Computed values

BeCoRhO4(001) slab (P4122), ISPIN = 1 by r²SCAN (remark: may be polar) → surface energy 2.06 J/m²
InIr3Te2S3(010) slab (P212121) by r²SCAN+rVV10 → surface energy 1.12 J/m²
TiAl2Ge(001) slab (P42/mmc) by r²SCAN → surface energy 1.40 J/m²
NiV3O6(100) slab (Ia-3) by r²SCAN → surface energy 1.43 J/m²
cubic Zr2C(100) slab by r²SCAN → surface energy 1.84 J/m²
La2TiIrO6(010) slab (P21/c) by r²SCAN → surface energy 0.66 J/m²
MoBO3(10-14) slab (R-3c) by r²SCAN+U → surface energy 1.25 J/m²
HfTa2C2(01-12) slab (P-3m1) by r²SCAN → surface energy 2.20 J/m²
NbO2(001) slab (P21/c) by r²SCAN → surface energy 1.22 J/m²
V2Mo3O12(001) slab (P21/c) by r²SCAN+rVV10 → surface energy 0.50 J/m²
AgMg3Pd(PO4)3(010) slab (Imma) by r²SCAN+rVV10 → surface energy 0.92 J/m²
RbAlO2(100) slab (Fd-3m) by r²SCAN → surface energy 1.23 J/m²